First-principles data

At the a learned potential, in random cells that it relaxed and DFT didn't level, full-Heusler VRu₂Si shows an ordering energy from a machine-learned potential of 58 meV atom⁻¹.